compound & space group & case & method & remark & vacuum work function [eV] \\
\hline
Pt4Ni4Ga & I4/mmm & (110) surface, 11.1 Å film & r2SCAN & doubtful & 5.23 \\
tetragonal Y₃ScAg₂(101) surface & P4/mmm & 13.6 Å thick & HSE06 & - & 3.41 \\
tetragonal Zr₃TiN₄(100) surface & I4/mmm & 11.2 Å thick & PBEsol & - & 2.46 \\
tetragonal MgLaPdSi₂(100) surface & I-4m2 & 8.3 Å thick & LDA & - & 3.86 \\
rhombohedral V₃N₂(0001) surface & R-3c & 7.1 Å thick & r2SCAN & - & 5.17 \\
monoclinic Mg₅VO₆(010) surface & C2/m & 4.5 Å thick & HSEsol & doubtful: the k-mesh, or the interpolation on it, may be too coarse & 2.89 \\
tetragonal CrNi₂(001) surface & I4/mmm & 10.7 Å thick & r2SCAN & - & 4.43 \\
tetragonal Ta₄CoSi(100) surface & I422 & 6.1 Å thick & HSE06 & - & 3.35 \\
tetragonal Ca₂Ag(100) surface & I4/mcm & 14.8 Å thick & HSEsol+SOC & - & 2.61 \\
hexagonal HfZr₂TiN₄(11-20) surface & P-6m2 & 6.2 Å thick & optB88-vdW & - & 3.88 \\
tetragonal Y₂Pt₂Bi(100) surface & P4/mbm & 11.8 Å thick & BEEF-vdW & - & 3.65 \\
BaIr2Sn2 & Fddd & (010) surface, 5.8 Å film & HSE06 & - & 3.78 \\
tetragonal CsCo₂S₂(101) surface & I4/mmm & 7.1 Å thick & BLYP & doubtful & 3.43 \\
TaCo2Ni & - & (0001) film, about 12 Å thick (on the ordered crystal's own axes), with Ru for the outermost Co & HSE06 & - & 5.40 \\
tetragonal Ti₃In(100) surface & I4/mmm & 8.0 Å thick & r2SCAN+rVV10 & - & 4.08 \\
YZn₃ & - & (001)-oriented film, approx. thickness 10 Å, Cd instead of the outermost Zn & HSE06 & - & 3.09 \\
BaSrIn & - & (110) film, about 14 Å thick, with Na for the outermost Ba & r2SCAN & - & 2.78 \\
Pd4Al & P213 & (001) surface, 9.9 Å film & HSE06 & - & 4.53 \\
hexagonal Mg₂FeGa₃(10-10) surface & P6₃/mmc & 13.5 Å thick & PBEsol & - & 3.78 \\
tetragonal ScZrIn(100) surface & I4mm & 4.9 Å thick & LDA & - & 2.99 \\
hexagonal Mg₂CoSn(0001) surface & P6₃/mmc & 8.6 Å thick & r2SCAN & doubtful & 2.99 \\
monoclinic TiV₆Mn₂(100) surface & C2/m & 13.2 Å thick & PBEsol & - & 4.22 \\
orthorhombic Sc₆Cu₅Zn(010) surface & Cmmm & 6.8 Å thick & SG4 & - & 3.46 \\
tetragonal Zr₂Rh₂Ag(100) surface & P4/mbm & 3.7 Å thick & SCAN+rVV10 & - & 4.00 \\